When Al2SeSCl2 [Pm, No. 6] (under uniaxial strain of +2.4% in the [010] direction) is calculated with PBEsol+D3(BJ), the onset of the high-absorption region (α ≥ 10/μm) is 4.185 eV, the 589 nm reflectivity is 15.31 %, the 589 nm refractive index is 2.286, the imaginary refractive index (589 nm) is 0.000, the 193 nm refractive index is 1.984 and the imaginary refractive index (193 nm) is 1.574.
When VSnS2Se2 [P-3m1] is calculated with vdW-DF-cx, the net magnetic moment μ is 0.17 μB per atom.
We ran HSE06 on Ge2Te5 [C2/m, No. 12] (sheared by +3.6% between the [100] and [010] axes) and found that its average nearest-neighbor distance is 2.733 angstrom, its shortest bond length from Te to its first coordination sphere is 2.639 angstrom and its longest Te bond length in the first coordination shell is 3.305 angstrom.
We ran r2SCAN+D3(BJ) on C3Te2 [Cmce, No. 64] (under 2 GPa pressure) (remark: doubtful) and found that its unit-cell edge length a is 6.031 angstrom, its b is 5.754 angstrom and its c lattice constant is 12.39 angstrom.
When FeCu3F7 [Cmmm] is calculated with PET-OMat-S (machine-learned potential) (remark: without LO-TO splitting), the highest optical phonon frequency at Γ is 519 cm^-1.
When Sc2InS [R3m, No. 160] (sheared by +3.38% between the [0001] and [1-100] axes) is calculated with r2SCAN+rVV10, the density of states within about 0.2 eV of the Fermi energy is 0.509 states/eV per atom and the average vF is 3.821 10⁵ m/s.
When Pb2La2ZnW2O12 [R-3, No. 148] is calculated with PBEsol, the reciprocal of the direction-averaged inverse hole effective mass is 1.269 m_e.
We ran SOGGA11 on SnGe4Se5 [Immm, No. 71] (under uniaxial strain of +2% in the [001] direction) and found that its energy relative to the unstrained structure is 2.030 meV per atom and its σ (uniaxial, tension positive) is 1.536 GPa.